[r²SCAN+D4] gamma-GaSe (R3m), sheet, 1 layer: electron affinity = 3.49 eV [lab value: GaSe (phase not stated): electron affinity = 3.35 eV]
[DFT (PBE)] wurtzite AlN (P63mc), (11-20) surface, 9.4 Å film: electron affinity = 2.87 eV [lab value: AlN (P63mc): electron affinity = 1.9 eV]
[optB86b-vdW] Sb2Te3 (Pnma), sheet, 1 layer: electron affinity = 4.14 eV
[DFT (PBE)] Si (silicon), (001) surface plane, 15.0 Å film, hydrogen-capped: electron affinity = 3.91 eV
[DFT (PBE)] Al₂CO (aluminum monoxycarbide) (R3m, no. 160), (112̄0) surface plane, 9.7 Å film: electron affinity = 4.74 eV
[r²SCANh] ZnGeN2 (R3m), (11-20) surface, 6.4 Å film: electron affinity = 4.61 eV
[DFT-LDA] rutile (titania), (100) surface plane, 4.6 Å film: electron affinity = 4.84 eV [lab value: TiO2 (rutile, P42/mnm): electron affinity = 3.9 eV (approximate)]
[HSEsol] (010)-oriented ordered Hf₀.₅Ti₀.₅O₂ surface (P2₁/m, no. 11), 3.8 Å film: electron affinity = 3.00 eV
[DFT (PBE)] (100)-oriented ordered Ge₀.₂Si₀.₈ surface (C2/m, no. 12), 11.3 Å film, hydrogen-capped: electron affinity = 3.65 eV
[DFT (PBE)] NaCl (table salt), (110) surface plane, 15.8 Å film: electron affinity = 1.93 eV [lab value: NaCl (rock salt, Fm-3m): electron affinity = 0.5 eV (single crystal, from lowering of Na work function at Na colloids in NaCl, photoconductivity versus photoemission threshold)]
[r2SCAN meta-GGA] LaAgOS (lanthanum silver oxysulfide) (P4/nmm, no. 129), (100) surface plane, 16.4 Å film: electron affinity = 2.66 eV
[r2SCAN meta-GGA] Cd2V2O7 (C2/m), (110) surface, 11.1 Å film: electron affinity = 4.42 eV
[r²SCAN+D4] Bi₄Sb₂Te₉, neutral bismuth-on-antimony antisite defect (Bi_Sb) in a sheet, 30-atom cell: electron affinity = 4.33 eV
[DFT (PBEsol)] (112̄0)-oriented ordered Sn₀.₂₅Ge₀.₇₅ surface (R3m, no. 160), 8.3 Å film, hydrogen-capped: electron affinity = 3.72 eV
[HSE03] Pt4S4TeSe3, Ga substituting for Pt (next to 3 S and 3 Se) in a sheet, 8.33% Ga (remark: doubtful: the cells may be in different spin or electronic states, so their differences needn't come from the stated change): electron affinity = 6.51 eV
[vdW-DF] CdAl2SnSb4 (Cm), (010) surface, 11.2 Å film: electron affinity = 4.17 eV
[DFT (PBE)] (110)-oriented rocksalt lithium chloride surface, 19.7 Å film: electron affinity = 1.53 eV
[HSE06@PBE] ZrO2 (P42/nmc), (100) surface, 3.6 Å film: electron affinity = 1.89 eV [lab value: ZrO2 (phase not stated): electron affinity = 2.07 eV]
[HSE06@PBE] Pb5Se3Te2 (C2/m), (100) surface, 12.7 Å film: electron affinity = 3.70 eV
[HSE06@PBE] (0001)-oriented Ga₃NO₃ surface (P6₃/m, no. 176), 6.2 Å film: electron affinity = 4.27 eV
[DFT (PBEsol)] (100)-oriented tetragonal tungstic oxide surface (P4/ncc, no. 130), 5.3 Å film: electron affinity = 5.87 eV [lab value: WO3 (P21/c): electron affinity = 6.4 eV]
[WC] (0001)-oriented β-silicon nitride surface, 4.4 Å film: electron affinity = 4.77 eV [lab value: Si3N4 (amorphous): electron affinity = 2 eV]
[DFT (PBE)] (112̄0)-oriented ordered Cd₀.₅Hg₀.₅S₀.₅Se₀.₅ surface (R3m, no. 160), 6.5 Å film: electron affinity = 4.45 eV
[HSE06@PBE] (100)-oriented tetragonal hafnium dioxide surface, 7.1 Å film: electron affinity = 1.45 eV [lab value: HfO2 (phase not stated): electron affinity = 2.7 eV]